LiAgIn2Se3Te (No. 1) / N12 (remark: doubtful: it includes the strain energy of another functional's geometry) / formation energy from the elements: -0.51 eV/atom
intermetallic NbPtIn (No. 216) / PET-OMat-S (machine-learned potential) / formation energy from the elements: -0.40 eV/atom
nickel gallium silicide Ni2GaSi (No. 194) / vdW-DF2 / formation energy from the elements: -0.08 eV/atom
LaYCo2Ge2Si4 (No. 38) / HSE06 / formation energy from the elements: -0.56 eV/atom
intermetallic La2CaNi2 (No. 65) / r²SCAN+rVV10 / formation energy from the elements: -0.19 eV/atom
potassium scandium sulfide KScS2 (No. 166) / PBEsol / formation energy from the elements: -1.82 eV/atom
Ga2GeSe (No. 122) / optB88-vdW (remark: doubtful: it includes the strain energy of another functional's geometry) / formation energy from the elements: -0.29 eV/atom
HfNbVN3 (P312) / optB86b-vdW / formation energy from the elements: -1.28 eV/atom
Cu8Se3O (No. 216) / LDA / formation energy from the elements: 0.17 eV/atom
CrNi4 (I4/m) / LDA (remark: doubtful: it includes the strain energy of another functional's geometry) / formation energy from the elements: -0.05 eV/atom
Hg8S7Se (P3m1) / PBEsol / formation energy from the elements: -0.20 eV/atom
intermetallic LaHg3Al (No. 107) / LDA / formation energy from the elements: -0.49 eV/atom